First-principles data

| Compound | Symmetry | Theory | Remark | ω_max(Γ) [cm^-1] |
|---|---|---|---|---|
| RhPt2B | Pmmn, No. 59 | SevenNet-l3i5 (machine-learned potential) | without LO-TO splitting | 534 |